{"compound": "Si5C", "space_group": "I-4m2, #119", "system": "neutral missing C atom (v_C), 54-atom supercell", "method": "DFT-PBEsol", "density of states N(E) averaged over approximately EF ± 0.4 eV [states/eV per atom]": 0.157}
{"compound": "B1 HfN", "system": "neutral interstitial O atom (O_i), 32-atom supercell", "method": "DFT-PBEsol", "density of states N(E) averaged over approximately EF ± 0.4 eV [states/eV per atom]": 0.301}
{"compound": "Li2N2S5O", "space_group": "C2, #5", "method": "DFT (LDA)", "density of states N(E) averaged over approximately EF ± 0.4 eV [states/eV per atom]": 0.227}
{"compound": "TaW2MoN4", "space_group": "Amm2, #38", "system": "C replacing N (C_N) (next to 2 Ta and 4 W), 25% C substitution", "method": "WC", "density of states N(E) averaged over approximately EF ± 0.4 eV [states/eV per atom]": 0.369}
{"compound": "Cr3Ge", "space_group": "Pm-3n", "system": "V substituting for Cr, 16.7% V", "method": "DFT-PBEsol", "density of states N(E) averaged over approximately EF ± 0.4 eV [states/eV per atom]": 0.673}
{"compound": "TaNbCN", "space_group": "P3m1, #156", "method": "BLYP", "density of states N(E) averaged over approximately EF ± 0.4 eV [states/eV per atom]": 0.494}
{"compound": "orthorhombic PtSi", "system": "neutral native Pt interstitial (Pt_i), 32-atom supercell", "method": "WC", "density of states N(E) averaged over approximately EF ± 0.4 eV [states/eV per atom]": 0.241}
{"compound": "TaNbC2", "space_group": "R-3m, #166", "method": "AM05", "density of states N(E) averaged over approximately EF ± 0.4 eV [states/eV per atom]": 0.344}